ωB97X-D3(BJ) gives the reactant complex of the gas-phase protolysis GaF3 + CH3SH → Ga(CH3S)F2 + HF (singlet) an entropy relative to the separated reactants at 298 K and 1 bar of -141.0 J/(mol K) and a net Hirshfeld charge on the first reactant moiety of -0.39 e.
ωB97X-D3(BJ) predicts that the product adduct in the gas-phase ligand-exchange reaction of Ga(CH<sub>3</sub>)<sub>3</sub> with BBr<sub>3</sub> to give Ga(CH<sub>3</sub>)<sub>2</sub>Br and BBr<sub>2</sub>CH<sub>3</sub> (multiplicity: singlet) has an entropy relative to the separated reactants at 298 K and 1 bar of -175.2 J/(mol K), a d(Ga–Br) of the additional bond between the reactants of 2.52 Å, a Mayer bond order of the additional Ga–Br bond between the two reactants of 0.50 and a net Hirshfeld charge on the first reactant moiety of 0.09 e.
ωB97X-D3(BJ) gives the reactant complex of the gas-phase protolysis Nb(NH2)2Cl3 + NH3 → Nb(NH2)3Cl2 + HCl (singlet) an entropy relative to the separated reactants at 298 K and 1 bar of -148.0 J/(mol K) and a net Hirshfeld charge on the first reactant moiety of -0.21 e.
ωB97X-D3(BJ) gives the product complex of the gas-phase silylation Ru(acac)2(CO)2 + SiH2Cl2 → Ru(SiHCl2)(acac)(CO)2 + Hacac (singlet; Hacac: acetylacetone (enol), acac: acetylacetonate) an entropy relative to the separated reactants at 298 K and 1 bar of -163.7 J/(mol K) and a net Hirshfeld charge on the first reactant moiety of 0.06 e.
ωB97X-D3(BJ) gives the product complex of the gas-phase ligand exchange Pt(MeCp)(CH3)3 + TiCl4 → Pt(MeCp)(CH3)2Cl + Ti(CH3)Cl3 (multiplicity: singlet) an entropy relative to the separated reactants at 298 K and 1 bar of -179.8 J/(mol K) and a net Hirshfeld charge on the first reactant moiety of 0.30 e.
ωB97X-D3(BJ) gives the reactant complex of the gas-phase abstraction Nb((CH3)3CN)(N(CH3)2)3 + OH → Nb((CH3)3CN)(CH3NCH2)(N(CH3)2)2 + H2O (spin doublet) an entropy relative to the separated reactants at 298 K and 1 bar of -132.9 J/(mol K), a d(Nb–O) of the additional bond between the reactants of 1.99 Å, a Mayer bond order of the additional Nb–O bond between the two reactants of 0.92, a net Hirshfeld charge on the first reactant moiety of 0.27 e and a net unpaired spin population on the atoms from the first reactant of 1.00.
ωB97X-D3(BJ) gives the encounter complex in the gas-phase protolytic reaction of Ga(C<sub>2</sub>H<sub>5</sub>)<sub>2</sub>Cl with HCl yielding Ga(C<sub>2</sub>H<sub>5</sub>)Cl<sub>2</sub> and C<sub>2</sub>H<sub>6</sub> (multiplicity: singlet) an entropy relative to the separated reactants at 298 K and 1 bar of -128.1 J/(mol K) and a net Hirshfeld charge on the first reactant moiety of -0.13 e.
ωB97X-D3(BJ) predicts that an intermediate of the gas-phase ligand exchange Rh(CH3)F5 + Al(CH3)3 → Rh(CH3)2F4 + Al(CH3)2F (quartet, whose only reacting bonds are the old Al-C and the new Al-F, off the path) (remark: a species has a lower, rearranged form; a species is a high-lying quartet, not what would really form) has an entropy relative to the separated reactants at 298 K and 1 bar of -147.1 J/(mol K).
ωB97X-D3(BJ) predicts that an intermediate of the gas-phase protolysis Ru(CH2CHCH2)2(cod) + HCl → Ru(CH2CHCH2)(cod)Cl + CH3CHCH2 (singlet, whose only reacting bonds are the old Ru-C and the new H-C; cod: 1,5-cyclooctadiene) has an entropy relative to the separated reactants at 298 K and 1 bar of -133.1 J/(mol K), a d(Ru–H) of the additional bond between the reactants of 1.92 Å, a Mayer bond order of the additional Ru–H bond between the two reactants of 0.21 and a net Hirshfeld charge on the first reactant moiety of 0.55 e.
ωB97X-D3(BJ) predicts that the reactant complex of the gas-phase abstraction Pt(MeCp)(CH3)3 + Br → Pt(MeCp)(CH2)(CH3)2 + HBr (doublet) has an entropy relative to the separated reactants at 298 K and 1 bar of -110.3 J/(mol K), a d(Pt–Br) of the additional bond between the reactants of 2.52 Å, a Mayer bond order of the additional Pt–Br bond between the two reactants of 0.65, a net Hirshfeld charge on the first reactant moiety of 0.40 e and a net unpaired spin population on the atoms from the first reactant of 1.00.